First-principles data

According to r2SCAN+rVV10 with HSE06 band edges, the rhombohedral CaGa2As2(10-14)/zinc-blende BN(110) interface has a VBO (CaGa2As2 − BN) of 4.66 eV and a CBO (CaGa2As2 − BN) of -0.727 eV. At the r2SCAN+rVV10 with HSE06 band edges level, the rhombohedral Sb2TeSe2(0001)/tetragonal K2HgO2(110) interface shows a VBO (Sb2TeSe2 − K2HgO2) of 0.443 eV and a CBO (Sb2TeSe2 − K2HgO2) of -2.34 eV. According to r2SCAN+rVV10 with HSE06 band edges, the hexagonal WS2(0001)/cubic ZnSe(110) interface has a VBO (WS2 − ZnSe) of 0.616 eV and a CBO (WS2 − ZnSe) of -0.221 eV. According to r2SCAN+rVV10 with HSE06 band edges, the cubic ZnTe(110)/double perovskite Ca3WO6(001) interface has a VBO (ZnTe − Ca3WO6) of 2.57 eV and a CBO (ZnTe − Ca3WO6) of -0.0176 eV. At the r2SCAN+rVV10 with HSE06 band edges level, the defect chalcopyrite ZnIn2Se4(100)/cubic ZnAl2O4(100) interface shows a VBO (ZnIn2Se4 − ZnAl2O4) of 2.86 eV and a CBO (ZnIn2Se4 − ZnAl2O4) of -1.36 eV. At the r2SCAN+rVV10 with HSE06 band edges level, P42/mnm MgF2(110) on P-1 In4Sn3O12(01-1) shows a VBO (MgF2 − In4Sn3O12) of -2.66 eV and a CBO (MgF2 − In4Sn3O12) of 4.19 eV. At the r2SCAN+rVV10 with HSE06 band edges level, the β-BeO2H2(011)/rhombohedral KSmS2(10-14) interface (remark: 4f levels left out) shows a VBO (BeO2H2 − KSmS2) of -2.54 eV and a CBO (BeO2H2 − KSmS2) of 1.98 eV. At the r2SCAN+rVV10 with HSE06 band edges level, the cubic ZnSe(100)/orthorhombic K2PtS2(011) interface shows a VBO (ZnSe − K2PtS2) of 0.322 eV and a CBO (ZnSe − K2PtS2) of 0.259 eV. According to r2SCAN+rVV10 with HSE06 band edges, the antifluorite Be2C(111)/cuprite Cu2O(111) interface has a VBO (Be2C − Cu2O) of 0.923 eV and a CBO (Be2C − Cu2O) of 0.880 eV. At the r2SCAN+rVV10 with HSE06 band edges level, Fddd Sc2Se3(001) on I-42d CuInS2(110) shows a VBO (Sc2Se3 − CuInS2) of 0.0642 eV and a CBO (Sc2Se3 − CuInS2) of 0.125 eV. According to r2SCAN+rVV10 with HSE06 band edges, Cmce P(010) on Fd-3m Si(110), fit 3 has a VBO (P − Si) of 1.15 eV and a CBO (P − Si) of 0.423 eV. According to r2SCAN+rVV10 with HSE06 band edges, the orthorhombic Cs2Se3(010)/cubic CaS(100) interface has a VBO (Cs2Se3 − CaS) of 0.664 eV and a CBO (Cs2Se3 − CaS) of -1.09 eV.